Simulation summary

formula, system, theory, remark, result
amorphous Si₃N₄ with surface densities of 4.3 NH₂ and 4.3 NH per nm², "reaction Ru(tmm)(CO)3 → Ru(tmm)(CO)2* + CO (Ru(tmm)(CO)3 = tricarbonyl(trimethylenemethane)ruthenium) at a full inhibitor layer of trichloro(propyl)silane (bound by Si(nPr)Cl3 + H* → SiC3H7Cl2* + HCl; 2.6 per nm²), less one molecule per cell,, 1.16 nm² cell, gas at 10 Pa", transition-state theory on r2SCAN+rVV10, not checked against measurements; an unconfirmed saddle; its edge-sharing tetrahedra may be unusually reactive; one patch of a glass that a learned potential made; the slab has a lower form; with estimated vibrations, "lg(r_net / s⁻¹) per site, competing pathways excluded, T = 150 °C -19.5; lg(r_net / s⁻¹) per site, competing pathways excluded, T = 250 °C -15.8; lg(r_net / s⁻¹) per site, competing pathways excluded, T = 350 °C -13.3"
otherwise H-covered Si(001)-2×1, "reaction SnH3* + H* → SnH2* + H2(g) (elimination from an adsorbed fragment; the group's H leaves with the other site's H) at the two atoms of one dimer (Ge-SnH3 and Ge-H), 2.36 nm² cell", HSE06-D3(BJ)//r2SCAN+rVV10 with a ωB97M-V cluster correction, not checked against measurements; the path's product lies well above the lowest, "energy of reaction including desorption of the gaseous product 1.89 eV; reaction energy (to the adsorbed products, before desorption) 1.74 eV; desorption energy of the gaseous byproduct 0.15 eV"
AlH3(N(CH3)3) adsorbed on Ru(0001), -, rev-vdW-DF2, -, smallest bond length between Al of the adsorbate and Ru of the surface 2.44 Å; smallest bond length between H of the adsorbate and Ru of the surface 1.71 Å; r(Al–N) within the adsorbate 2.00 Å; r(C–N) within the adsorbate 1.49 Å; length of the longest Al-H bond within the adsorbed species 1.87 Å
"hydroxylated monoclinic ZrO2(-111), with 4.5 bridging OH per nm²", "surface O atom (bonded to 3 Zr, and to Hf of the adsorbate; 0.9 Å below the adsorbate-free surface's top heavy atom) beside the adsorbed product of the step O-Hf(C5H5)(NMe2)2* + H2O → O-Hf(C5H5)(NMe2)(OH)* + HNMe2 (earlier: HfCp(NMe2)3 binds at O-H and loses NMe2 as HNMe2), coverage 0.75 per nm²", PBEsol ΔSCF on r2SCAN+rVV10 geometries, "its lab check passed, but had no case like this; the product may have lower forms", "O 1s binding energy (referenced to the vacuum level of the adsorbate-free surface, calibrated to one measured line) 534.87 eV; oxygen 1s core-electron binding energy shift (ΔCEBE) from the same level in the substrate 0.04 eV"